Sc3TiSn2N2 (P3m1), -1.6% biaxial strain in the (0001) plane
functional: PBEsol
density of states N(E) averaged over approximately E_F ± 0.2 eV: 0.374 states/eV per atom
energy difference ΔE with respect to the unstrained lattice: 7.557 meV/atom
average in-plane normal stress (+ tensile, − compressive): -4.905 GPa

A15 V₃Pt (Pm3̄n)
functional: PBEsol+SOC
density of states N(E) averaged over approximately E_F ± 0.2 eV: 1.383 states/eV per atom

Sc₅Ag₄Zn (P4/mmm), uniaxial ε_[110] = -4.5%, ε_⊥ = 0
functional: r2SCAN+SOC
density of states N(E) averaged over approximately E_F ± 0.2 eV: 0.714 states/eV per atom

Ti6RuBi (Pm-3), at 6 GPa
functional: rMS-RPBEl
remark: doubtful: the average over energy may be far from the value at the Fermi level itself, and can even change the other way
density of states N(E) averaged over approximately E_F ± 0.2 eV: 1.286 states/eV per atom

V₄Cu (Fmmm), at 12 GPa
functional: HISS
density of states N(E) averaged over approximately E_F ± 0.2 eV: 0.707 states/eV per atom

RuIrCu2Al2 (Fmm2)
functional: r2SCAN
density of states N(E) averaged over approximately E_F ± 0.2 eV: 0.464 states/eV per atom

Au₂AgSb (P4/mmm), keeping the Pd₂AgSb lattice
functional: LDA
density of states N(E) averaged over approximately E_F ± 0.2 eV: 0.302 states/eV per atom
mean Fermi velocity ⟨v_F⟩: 9.393 10⁵ m/s

Sr₂RhCdN (P4/mmm), +2% uniaxial strain parallel to [001]
functional: revTPSS
density of states N(E) averaged over approximately E_F ± 0.2 eV: 0.415 states/eV per atom